Simulation summary

With r²SCAN, we obtain for Mn2IrRu2PtAl2 (space group P-4m2) a mean atomic volume of 13.6 Å3/atom. Calculations on hexagonal Sc-Ru-Ir-Al compound Sc₃RuIr₂Al₃ (space group P6̄2m, #189) with GGA-PBEsol yield a formation energy of -0.79 eV atom⁻¹. With r2SCAN+SOC, we obtain for MgLa3N (space group Pmmm) a mean atomic volume of 28.2 Å3/atom. Calculations on triclinic bismuth lead fluoride BiPbF₇ (space group P1̄, #2) with r2SCAN+rVV10 yield a mean atomic volume of 15.2 Å3/atom. With MS-B86bl, we obtain for tetragonal Mn-Pt-In compound MnPt₆In (space group P4/mmm, #123) a mean atomic volume of 15.3 Å3/atom. With LDA, we obtain for orthorhombic V-Pt compound V₂Pt₃ (space group Immm, #71) (external pressure of 4.5 GPa) a D(E) averaged from about 0.2 eV below to about 0.2 eV above EF of 0.823 states/eV per atom. With r²SCAN, we obtain for PtAl2 (space group I4/mmm) a mass density of 9.198 g/cm³, an average nearest-neighbor distance of 2.587 angstrom, a lattice constant a of 3.381 angstrom, a length of lattice vector c of 7.867 angstrom and a ⟨d⟩ from the Pt site to its 14 NNs of 2.894 angstrom. Measurements on PtAl2 (Fm-3m) find a density of 7.963 g/cm³ (X-ray). Calculations on IrSe2 (space group R-3m) with MN12-L yield a Fermi-surface average of vF of 2.982 10⁵ m/s. Calculations on trigonal potassium silver fluoride K₂AgF₃ (space group P3̄m1, #164) with GGA-PBEsol yield a lowest q = 0 optical phonon frequency ν_opt (minus sign if imaginary) of 73.04 cm-1, an ε∞ (isotropic average) of 2.485 and an orientationally averaged refractive index in the long-wavelength limit of 1.576. Calculations on YAuZn (space group Pnma) with GGA-PBEsol yield a formation energy of -0.71 eV atom⁻¹. With GGA-PBEsol, we obtain for monoclinic Cu₂RuO₂F₄ (space group C2/m, #12) a formation energy of -1.20 eV atom⁻¹. Calculations on tetragonal Ag-In compound AgIn₅ (space group I4/mcm, #140) with r²SCAN yield a formation energy of -0.01 eV atom⁻¹. With HSE, we obtain for CsCl-type scandium arsenide (space group Pm3̄m, #221) a D(E) averaged from about 0.2 eV below to about 0.2 eV above EF of 0.329 states/eV per atom. With r²SCAN, we obtain for Mo2Ge3 (space group C2/m) a D(E) averaged from about 0.2 eV below to about 0.2 eV above EF of 0.418 states/eV per atom. Calculations on rhombohedral AlNiAsSe (space group R3m, #160) with PET-OMat-S (machine-learned potential) yield a formation energy of -0.29 eV atom⁻¹. Calculations on trigonal yttrium gold telluride YAuTe₂ (space group P3̄m1, #164) with GGA-PBEsol yield a lowest q = 0 optical phonon frequency ν_opt (minus sign if imaginary) of 41.92 cm-1.